{"formula": "SnPtY2", "sg": "P21/m", "xc": "a learned potential, on a structure that the potential relaxed and DFT didn't", "MLIP-relaxed volume (no DFT relaxation) [Å³/atom]": 24.32, "MLFF formation energy E_form of the MLFF-optimised structure without DFT re-optimisation [eV atom⁻¹]": -1.089, "energy relative to competing phases from a machine-learning potential, on a geometry optimized with the potential but not with DFT [meV/atom]": 6}
{"formula": "Al4Ga5Pd2Y3", "sg": "Immm", "xc": "a learned potential, on a structure that the potential relaxed and DFT didn't", "MLIP-relaxed volume (no DFT relaxation) [Å³/atom]": 18.21, "MLFF formation energy E_form of the MLFF-optimised structure without DFT re-optimisation [eV atom⁻¹]": -0.729, "energy relative to competing phases from a machine-learning potential, on a geometry optimized with the potential but not with DFT [meV/atom]": 30}
{"formula": "Sc2P3", "sg": "Pmn21", "xc": "a learned potential, on a structure that the potential relaxed and DFT didn't", "MLIP-relaxed volume (no DFT relaxation) [Å³/atom]": 18.27, "MLFF formation energy E_form of the MLFF-optimised structure without DFT re-optimisation [eV atom⁻¹]": -1.247, "energy relative to competing phases from a machine-learning potential, on a geometry optimized with the potential but not with DFT [meV/atom]": 61}
{"formula": "Ni5Cs8F26", "sg": "I4/m", "xc": "a learned potential, on a structure that the potential relaxed and DFT didn't", "MLIP-relaxed volume (no DFT relaxation) [Å³/atom]": 23.34, "MLFF formation energy E_form of the MLFF-optimised structure without DFT re-optimisation [eV atom⁻¹]": -2.266, "energy relative to competing phases from a machine-learning potential, on a geometry optimized with the potential but not with DFT [meV/atom]": 94}
{"formula": "vanadium(III) oxyfluoride (VOF)", "sg": "Pmmn", "xc": "a learned potential, on a structure that the potential relaxed and DFT didn't", "MLIP-relaxed volume (no DFT relaxation) [Å³/atom]": 10.85, "MLFF formation energy E_form of the MLFF-optimised structure without DFT re-optimisation [eV atom⁻¹]": -2.791, "energy relative to competing phases from a machine-learning potential, on a geometry optimized with the potential but not with DFT [meV/atom]": 35}
{"formula": "BiLi3O4", "sg": "I4/mmm", "xc": "a learned potential, on a structure that the potential relaxed and DFT didn't", "MLIP-relaxed volume (no DFT relaxation) [Å³/atom]": 9.69, "MLFF formation energy E_form of the MLFF-optimised structure without DFT re-optimisation [eV atom⁻¹]": -1.690, "energy relative to competing phases from a machine-learning potential, on a geometry optimized with the potential but not with DFT [meV/atom]": 21}
{"formula": "Na4GeO5", "sg": "P-1", "xc": "a learned potential, on a structure that the potential relaxed and DFT didn't", "MLIP-relaxed volume (no DFT relaxation) [Å³/atom]": 13.59, "MLFF formation energy E_form of the MLFF-optimised structure without DFT re-optimisation [eV atom⁻¹]": -1.711, "energy relative to competing phases from a machine-learning potential, on a geometry optimized with the potential but not with DFT [meV/atom]": 76}
{"formula": "TlSc3", "sg": "P63/mmc", "xc": "a learned potential, on a structure that the potential relaxed and DFT didn't", "MLIP-relaxed volume (no DFT relaxation) [Å³/atom]": 22.77, "MLFF formation energy E_form of the MLFF-optimised structure without DFT re-optimisation [eV atom⁻¹]": -0.272, "energy relative to competing phases from a machine-learning potential, on a geometry optimized with the potential but not with DFT [meV/atom]": 12}